DFT results

When diffusion of the pair of substitutional Cl and a vacancy on Ru sites along the Σ7 (321)[-111] symmetric tilt grain boundary in CsCl-type RuAl is calculated with DFT (PBEsol) (remark: not checked against measurements), the segregation energy from the same defect in bulk RuAl (negative if bound) is -2.18 eV.
When diffusion of the pair of substitutional Cl and a vacancy on Ru sites along the coincidence interface of RuAl(110) with O-terminated α-quartz SiO2(0001) (matched at 10:6 surface cells, rotated by 0°, SiO2 strained by 1.1% and -1%) is calculated with RPBE (remark: the same calculation in r2SCAN missed its lab check; an idealized interface; not relaxed in its magnetic state; the interface was relaxed in a higher electronic state), the segregation energy from the same defect in bulk RuAl (negative if bound) is -6.98 eV.